First-principles data

We ran r2SCAN meta-GGA on substitutional oxygen on the nitrogen site in Ti4SiN2 [Cmcm] (1 out of 12) and found that its energy of substitution is -1.42 eV.
We ran HSE06 hybrid DFT on Pb substituting for V in V [Im-3m] (1 in 54) (remark: doubtful) and found that its energy of substitution is -0.96 eV.
We ran OFR2 on substitutional aluminum on the molybdenum site in molybdenum diarsenide (MoAs2) [C2/m] (1 out of 12) (remark: doubtful: it includes the strain energy of another functional's geometry) and found that its energy of substitution is 1.38 eV.
When Lu substituting for Ag in AgGaTe2 [I-42d] (1 in 8) is calculated with HSE06 hybrid DFT (remark: doubtful), the energy of substitution is 0.16 eV.
We ran r2SCAN+rVV10 on substitutional titanium on the zirconium site in Zr2MoFe3 [R-3m] (1 out of 12) (remark: doubtful: it includes the strain energy of another functional's geometry) and found that its energy of substitution is 0.22 eV.
When substitutional magnesium on the cobalt site in TiCoGe [P31m] (1 out of 9) is calculated with DFT (PBEsol), the energy of substitution is 1.02 eV.
We ran r2SCAN meta-GGA on substitutional bromine on the sulfur site (site 1 of 3) in LiBa2AlS4 [P21/m] (1 out of 16) and found that its energy of substitution is 1.39 eV.
We ran vdW-DF2 on Re substituting for Ta (site 2 of 2) in Ta3N5 [Cmcm] (1 in 18) (remark: doubtful: it includes the strain energy of another functional's geometry) and found that its energy of substitution is 4.42 eV.
When substitutional selenium on the arsenic site (site 3 of 3) in Al7N2As5 [Cm] (1 out of 10) is calculated with SCAN+rVV10 (remark: doubtful: it includes the strain energy of another functional's geometry), the energy of substitution is -0.28 eV.
We ran DFT (PBEsol) on substitutional copper on the rhodium site (next to 3 Cr and 9 Rh) in CrRh3 [P-6m2] (1 out of 27) and found that its energy of substitution is 0.81 eV.
We ran OFR2 on substitutional phosphorus on the tellurium site (7-fold site) in Sc7Si2Te2 [Imm2] (1 out of 6) (remark: doubtful: it includes the strain energy of another functional's geometry) and found that its energy of substitution is -0.35 eV.
We ran MACE-MPA-0 (machine-learned potential) on substitutional niobium on the tungsten site in Ta2W [C2/m] (1 out of 12) and found that its energy of substitution is 0.18 eV.